Calculated properties

compound; space group; case; method; result; experimental value
Ga6As5Sb; P3m1, trigonal; -; r2SCAN; "a-axis length 4.051 Å; length of lattice vector c 20.05 Å"; -
ScPdNiGa; F-43m; -; r2SCAN; a-axis length 6.179 Å; -
La2TiRh4Si3; C222, orthorhombic; silicon-site lead (4-fold site), 1 in every 9 substituted; r2SCAN; "a-axis length 5.890 Å; unit-cell edge length b 5.889 Å; length of lattice vector c 10.55 Å; average nearest-neighbor distance at the 4-coordinate dopant site 2.737 Å; relative change in mean atomic volume 2.260 %"; -
Fe5Al3B2; P4/mbm; -; PBEsol; "a-axis length 8.558 Å; length of lattice vector c 2.772 Å"; -
alpha-cristobalite silicon(IV) oxide; -; -; HSE06; "a-axis length 5.064 Å; length of lattice vector c 7.077 Å"; a = 4.97, c = 6.93 Å (α-cristobalite, 298 K)
Ti4WGe3; I4/mcm, tetragonal; -; r2SCAN; "a-axis length 9.915 Å; length of lattice vector c 5.110 Å; density ρ 7.844 g/cc; average distance from each atom to its closest neighbor 2.611 Å; minimum interatomic distance 2.555 Å"; -
dipotassium dimolybdate (K2Mo2O7); P-1, triclinic; oxygen-site nitrogen (site 3 of 7), 1 in every 28 substituted; HSE06; "a-axis length 7.052 Å; unit-cell edge length b 7.298 Å; length of lattice vector c 7.671 Å; mean nearest-neighbor distance dNN of the dopant site 1.801 Å; relative change in mean atomic volume 0.329 %"; -
rhombohedral lanthanum aluminum oxide; R-3c, rhombohedral; aluminum-site tantalum, 1 in every 8 substituted; r2SCAN; "a-axis length 5.454 Å; length of lattice vector c 13.12 Å; average nearest-neighbor distance at the 6-coordinate dopant site 2.049 Å; relative change in mean atomic volume 3.311 %"; -